Computed values

With r2SCAN meta-GGA, we obtain for Mn in Im-3m a log moment slope with log volume of 0.56 and a hydrostatic bulk modulus of 80.8 GPa. Experimentally, Mn (I-43m) has a bulk modulus of 123.56 GPa (298 K). Calculations on V₂CrCoIr₂Al₂ in P4̄m2 with r2SCAN meta-GGA yield a permittivity at 633 nm (ε1) of 20 and a permittivity at 633 nm (ε2) of 20. With r²SCAN+rVV10, we obtain for the 237Np Mössbauer spectrum of NpCl₂F₅ in P1̄ an isomer shift against NpAl2 (Np) of -35 mm/s. Calculations on HfAg₃Zn₁₂ in P4/mmm with r2SCAN meta-GGA yield an interband ε2 (0.5 eV) of 96, an interband ε2 (0.75 eV) of 68, an interband ε2 (1 eV) of 52, an interband ε2 (1.25 eV) of 55, an interband ε2 (1.5 eV) of 41 and an interband ε2 (2 eV) of 25.